First-principles data

AlAu$_{2}$Bi [#166], recoil-free γ-ray resonance absorption by gold-197 by DFT (r2SCAN) -> ΔE$_{Q}$(Au) 0.45 mm/s, electric field gradient V$_{zz}$ at Au 4.25 ×10²¹ V/m², η of the EFG at Au 0.00
Ga$_{5}$IrLaPt [#44], recoil-free γ-ray resonance absorption by iridium-193 by DFT (r2SCAN) -> ΔE$_{Q}$(Ir) 0.60 mm/s, electric field gradient V$_{zz}$ at Ir 3.41 ×10²¹ V/m², η of the EFG at Ir 0.94
PdAuZn5 [P4/mmm], 197Au Mössbauer spectrum by DFT (r2SCAN) -> ΔE$_{Q}$(Au) 2.05 mm/s, electric field gradient V$_{zz}$ at Au 19.3 ×10²¹ V/m², η of the EFG at Au 0.00
IrRu$_{2}$Y$_{3}$ [#123], recoil-free γ-ray resonance absorption by iridium-193 by DFT (r2SCAN) -> ΔE$_{Q}$(Ir) -0.94 mm/s, electric field gradient V$_{zz}$ at Ir -6.10 ×10²¹ V/m², η of the EFG at Ir 0.00